{"formula": "Al2GeO5", "sg": "C2/c", "case": "Cl in an interstitial position", "xc": "the study of a defect (r2SCAN, against HSE06's band edges)", "defect formation energy (DFE) with E_F at the center of the band gap, under defect-favoring growth conditions [eV]": 8.58, "Cl_i formation energy (E_F at midgap, elemental Cl reference) [eV]": 7.38}
{"formula": "GeSi15", "sg": "P1", "case": "P on Si's site", "xc": "the study of a defect (r2SCAN, against HSE06's band edges)", "defect formation energy (DFE) with E_F at the center of the band gap, under defect-favoring growth conditions [eV]": 0.27}
{"formula": "ZrOSe", "sg": "P213", "case": "N on O's site", "xc": "the study of a defect (r2SCAN, against HSE06's band edges)", "defect formation energy (DFE) with E_F at the center of the band gap, under defect-favoring growth conditions [eV]": 0.50}
{"formula": "Tl4SiCS6", "sg": "P-1", "case": "B on C's site", "xc": "the study of a defect (r2SCAN+rVV10, against HSE06's band edges, with one trapped carrier's self-interaction removed)", "defect formation energy (DFE) with E_F at the center of the band gap, under defect-favoring growth conditions [eV]": -0.51}
{"formula": "TmNdO2Te", "sg": "I4mm", "case": "H in an interstitial position", "xc": "the study of a defect (r2SCAN, against HSE06's band edges)", "defect formation energy (DFE) with E_F at the center of the band gap, under defect-favoring growth conditions [eV]": 1.40, "H⁺ interstitial formation energy at the valence band edge [eV]": 1.04}
{"formula": "AgLi2I3", "sg": "C2/m", "case": "I-site Te", "xc": "the study of a defect (r2SCAN+rVV10, against HSE06's band edges, with one trapped carrier's self-interaction removed)", "defect formation energy (DFE) with E_F at the center of the band gap, under defect-favoring growth conditions [eV]": 0.57}
{"formula": "InY3O6", "sg": "R-3", "case": "Ru in an interstitial position", "xc": "the study of a defect (r2SCAN, against HSE06's band edges)", "defect formation energy (DFE) with E_F at the center of the band gap, under defect-favoring growth conditions [eV]": 3.22, "Ru_i formation energy (E_F at midgap, elemental Ru reference) [eV]": 3.22}
{"formula": "tetragonal YOF", "case": "H in an interstitial position", "xc": "the study of a defect (r2SCAN, against HSE06's band edges)", "defect formation energy (DFE) with E_F at the center of the band gap, under defect-favoring growth conditions [eV]": 2.06}
{"formula": "AlBeZn3AsS4", "sg": "C2", "case": "S-site P", "xc": "the study of a defect (r2SCAN, against HSE06's band edges, with one trapped carrier's self-interaction removed)", "defect formation energy (DFE) with E_F at the center of the band gap, under defect-favoring growth conditions [eV]": 0.04}
{"formula": "Sc2Ca2O5", "sg": "Pnma", "case": "H in an interstitial position", "xc": "the study of a defect (r2SCAN, against HSE06's band edges)", "defect formation energy (DFE) with E_F at the center of the band gap, under defect-favoring growth conditions [eV]": 1.20}
{"formula": "cinnabar-type HgSe", "case": "H in an interstitial position", "xc": "the study of a defect (r2SCAN, against HSE06's band edges)", "defect formation energy (DFE) with E_F at the center of the band gap, under defect-favoring growth conditions [eV]": 1.21}
{"formula": "Be4ZnSe5", "sg": "P21", "case": "Be-site Li", "xc": "the study of a defect (r2SCAN+rVV10, against HSE06's band edges, with one trapped carrier's self-interaction removed)", "defect formation energy (DFE) with E_F at the center of the band gap, under defect-favoring growth conditions [eV]": -0.29}